Simulation summary

DFT (r2SCAN) predicts that CaRu2C2 in Fddd has a shear modulus of 65.9 GPa, a Young's modulus of 179 GPa, a Poisson ratio of 0.35, a density of 6.58 g/cm³, a hydrostatic bulk modulus of 204 GPa and a universal anisotropy index of 0.82. DFT (r2SCAN) gives orthorhombic Pd8Ga2Te in Immm a formation energy of -0.41 eV per atom. DFT (r2SCAN) gives lonsdaleite-type tin a mean Bader basin volume (Sn) of 35.4 Å³. DFT (r2SCAN) predicts that monoclinic Li9SrCd3 in C2/m has a resistivity times mean free path along worst axis of 22.6 ×10⁻¹⁶ Ω m² and a spin polarisation of current of 26 %. r2SCAN+rVV10 predicts that tetragonal C12H36Cl2P4W in I-42m has an electron density of states mass of 3.7 m_e, an effective density of conduction states at 300 K of 1.8e+20 per cm³, a distance to the next conduction band of its spin of 0.00 eV, a distance to the conduction bottom of the other spin of 1.32 eV, a hole mass of 21 m_e and a hole density of states mass of 12 m_e. r2SCAN+rVV10 shifted to the HSE06 gap gives tetragonal Ba8Sb4OF2 in I4/mmm a refractive index at long wavelengths of 2.68, an electronic permittivity of 7.20, a refractive index at 589 nm of 3.10, a birefringence at long wavelengths of 0.079, a birefringence at 589 nm of 0.052 and an onset of direct absorption at 1 per μm of 1.40 eV. DFT (r2SCAN) predicts that Sc3Ir4Zn in P4/mmm has an electrons per atom (filled shells, Sc 3d) of 1.9, a band centre from the Fermi level (filled shells, Sc 3d) of -2.67 eV, an electrons per atom (filled shells, Ir 5d) of 8.2, a band centre from the Fermi level (filled shells, Ir 5d) of -2.70 eV, an electrons per atom (filled shells, Zn 3d) of 10 and a band centre from the Fermi level (filled shells, Zn 3d) of -7.06 eV. DFT (r2SCAN) gives rhombohedral Ca2LaCu9 in R-3m a bulk modulus of 86 GPa.